{"formula": "N vacancy with added 2 F near the interface of pseudomorphic Al0.25Ga0.75N on GaN(0001)", "case": "at a depth of 1.6 Å in GaN, measured from interface 1 between its Ga face (0001) and Al0.25Ga0.75N", "xc": "HSE06", "remark": "one site in one model; not checked against measurements", "binding energy (positive if bound) relative to 2 separate atoms of interstitial F 5.1 Å into the GaN (Fermi level at the VBM of GaN) [eV]": 9.87, "binding energy (positive if bound) relative to 2 separate atoms of interstitial F 5.1 Å into the GaN (Fermi level at mid-gap of GaN) [eV]": 7.57, "binding energy (positive if bound) relative to 2 separate atoms of interstitial F 5.1 Å into the GaN (Fermi level at the CBM of GaN) [eV]": 4.16}